DFT results

## amorphous In-Ga-Zn oxide (In:Ga:Zn = 3:2:1), In atom (bonded to 6 O at 2.07 to 2.51 Å), defect-free, quenched sample 4
r2SCAN results
remark: such values missed their lab check, which had only other elements; a learned potential made the glass
quadrupole coupling C_Q of ¹¹⁵In: -322 MHz
field-gradient asymmetry η: 0.44

## In-Zn-O in the amorphous phase (In:Zn at. ratio 5:1), In atom (bonded to 5 O at 2.08 to 2.20 Å), melt-quench model no. 6, without defects
r2SCAN results
remark: such values missed their lab check, which had only other elements; a learned potential made the glass
quadrupole coupling C_Q of ¹¹⁵In: 222 MHz
field-gradient asymmetry η: 0.78